Simulation summary

formula & space group & method & result \\
\hline
Na3VP3O9N & P213 & r2SCAN+U & T_Curie 1.4 K; mean-field ordering temperature 2.0 K; Curie–Weiss θ 2.0 K; width of the magnon spectrum 0.76 meV; Dsw 2.9 meV Å²; magnetic exchange stiffness (Aex) 0.01 pJ/m \\
Ag₃CuS₂ & R3̄m, #166 & r2SCAN + SOC & valence-band spin-splitting energy 0.00 meV; valence-band spin-splitting coefficient α 0.00 eV Å; energy separation of the spin-split conduction bands 0.00 meV; conduction-band spin-splitting coefficient α 0.00 eV Å \\
Mn(SO₄)₂ & C2/m, #12 & r2SCAN+U+rVV10 & magnetic moment 0.0 μB per atom \\
Ba₃CrN₃ & P6₃/m, #176 & r2SCAN & reflectivity (450 nm) 21 %; reflectivity (550 nm) 27 %; reflectivity (633 nm) 23 %; reflectivity (650 nm) 23 % \\
ScMgPtAu & F4̄3m, #216 & r2SCAN & bulk modulus B 122 GPa \\
MgZrP₂ & R3̄m, #166 & r2SCAN & ε2^inter(3 eV) 5.9; ε2^inter(5 eV) 14 \\
Ti₃Ta₂Al₃ & Immm, #71 & r2SCAN & density of states at the Fermi level with spin-orbit coupling 0.72 per eV per atom; cohesive energy including spin-orbit coupling 5.28 eV/atom \\
Pd₄Pt₂Au & C2/m, #12 & r2SCAN & magnetic moment 0.2 μB per atom \\
In₈SnBi₆ & R3̄, #148 & r2SCAN+rVV10 & density of states at the Fermi level 0.43 per eV per atom \\
CsGaSbH & P3m1, #156 & r2SCAN+rVV10 & Ga–H nearest-neighbor distance 1.62 Å; Ga–Sb nearest-neighbor distance 2.69 Å; Cs–H nearest-neighbor distance 2.80 Å \\
Ca2Pt7Al12 & P-6 & r2SCAN & C11 177 GPa; C12 95.4 GPa; C13 102 GPa; C33 209 GPa; C44 55.3 GPa \\
Mg4In7Sn & P-1 & r2SCAN & In 5s orbital occupancy per atom 1.4; barycentre of the filled part of the In 5s band referenced to the Fermi energy -5.02 eV; In 5p orbital occupancy per atom 2.3; barycentre of the filled part of the In 5p band referenced to the Fermi energy -3.36 eV; Sn 5s orbital occupancy per atom 1.6; barycentre of the filled part of the Sn 5s band referenced to the Fermi energy -6.66 eV \\